A surface Ta atom (bonded to H and 10 Ta, and to As of the adsorbate; 0.1 Å above the adsorbate-free surface's top heavy atom; one of 2 alike) beside reacted AsH3 (split into As (on Ta) and 3 × H (on Ta)) on bare Ta(110) (coverage 0.81 per nm²) was studied in RPBE ΔSCF on r2SCAN+rVV10 geometries (remark: its lab check passed, but had no case like this; other products may be lower), where its Ta 4f7/2 core-level binding energy (CLBE, Fermi-level reference, aligned to one measured peak) equals 21.95 eV and its Ta 4f7/2 relative binding energy (substrate line set to zero) equals 0.38 eV.